First-principles data

* In4Al2As5Sb (Cm), neutral In-on-Al antisite (next to 4 As), vs. pure elements, 36 atoms/cell: DFT (r2SCAN) defect formation energy 0.4 eV
* (110)-oriented PtNiAl2 surface (P4/mmm), 8.4-Å-thick slab: revPBE average DOS within approximately ±0.2 eV of the Fermi level 0.488 states/eV per atom
* ScInO3 (R32): DFT (LDA) formation energy -2.9 eV per atom
* potassium tetrafluoroaurate(III) (I4/mcm), neutral Au-on-K antisite, calculated in a cell of 24 atoms: optB88-vdW calculated largest eigenvalue gap in the neighborhood of the Fermi level 1.202 eV, calculated energy of the lowest unoccupied state relative to the highest occupied state 1.202 eV
* ordered CdS0.5Se0.5 (P-4m2), Cl replacing Se, site fraction 1/8: DFT-PBE cell length a 4.290 angstrom, lattice parameter c 6.094 angstrom, ⟨dNN⟩ (dopant site, 4-fold coordination) 2.847 angstrom, relative change in volume per atom 1.371 %
* GaAlSb2 (R3m): HSE06@PBE calculated largest eigenvalue gap in the neighborhood of the Fermi level 0.808 eV, calculated energy of the lowest unoccupied state relative to the highest occupied state 0.808 eV
* calcium nitride fluoride (R-3m): SevenNet-0 (machine-learned potential) volume per atom 16 Å3/atom
* (110)-oriented chalcopyrite-type zinc tin diphosphide surface, 8.0-Å-thick slab: PBE0@PBE electron affinity (EA) 4.0 eV; vs expt.: ZnSnP2 (chalcopyrite, I-42d): electron affinity 4.25 eV
* Ni3Au2 (R-3m): DFT-PBEsol cell length a 2.720 angstrom, lattice parameter c 31.28 angstrom, crystallographic density Dx 14.17 g cm⁻³, average distance from each atom to its closest neighbor 2.549 angstrom, minimum atomic pair distance r_min 2.388 angstrom
* (010)-oriented ordered Mg0.75Zn0.25O surface (C2/m), 7.6-Å-thick slab: DFT-PBE calculated minimum direct band gap 1.289 eV
* TiTaO4 (I41md): DFT-PBE cell length a 6.740 angstrom, lattice parameter c 6.064 angstrom
* NbOSe (P63mc): DFT (LDA) formation energy -1.7 eV per atom
* (100)-oriented Pb3Sn2SeTe4 surface (I4mm), 4.5-Å-thick slab: DFT-PBE (remark: doubtful: it includes the strain energy of another functional's geometry) surface energy σ 0.2 J/m^2
* Ni2In3 (P-3m1): DFT (r2SCAN) average DOS within approximately ±0.2 eV of the Fermi level 0.326 states/eV per atom
* WNb3 (Pmmm), Re substituting for Nb (site 2 of 3), under -0.8% of biaxial strain in the (100) plane ({110} on the underlying cubic axes), 1 in 24: DFT-PBEsol average DOS within approximately ±0.4 eV of the Fermi level 0.892 states/eV per atom
* TaP (P-6m2), Mo substituting for Ta, under -1.2% of biaxial strain in the (0001) plane, 1 in 18: PET-OMat-S (machine-learned potential) substitutional energy 0.7 eV